## (112̄0) trigonal Cd₃HgS₂Te₂ surface (P3m1), 8.7-Å-thick slab
AM05 results
remark: doubtful: it includes the strain energy of another functional's geometry
surface energy: 0.15 J/m²

## tetragonal CaLa₂Pd₃ (P4/mmm)
DFT-r2SCAN results
DOS near EF (about ±0.4 eV): 0.591 states/eV per atom

## (101̄0) hexagonal Ni₅Al surface (P6̄2m), 11.2-Å-thick slab
DFT-r2SCAN results
total magnetic moment per atom: 0.43 μ_B/atom

## rhombohedral ZnAlAsS (R3m)
PET-OMAD-S+D3(BJ) (machine-learned potential) results
minimum optical phonon frequency ω_min at the Γ point (imaginary modes negative): 63.18 cm-1

## monoclinic Na₂MnGeO₄ (Pc)
DFT-HSE06 results
calculated widest DOS gap near the Fermi level EF: 2.993 eV
calculated gap between the highest occupied and lowest unoccupied levels: 2.993 eV
largest single-site spin moment (m_max): 4.253 Bohr magnetons

## orthorhombic InGaSe₂ (Pmma)
DFT (LDA) results
remark: doubtful: it includes the strain energy of another functional's geometry
enthalpy of formation: -0.49 eV per atom

## monoclinic MoTlOI₄ (C2), two-dimensional (2D) nanosheet, 2 layers thick
DFT-r2SCAN results
remark: not the ground state
CBM depth below vacuum: 5.16 eV

## hexagonal LaPdHg (P6̄2m)
SCAN+rVV10 results
remark: doubtful: it includes the strain energy of another functional's geometry
enthalpy of formation: -0.85 eV per atom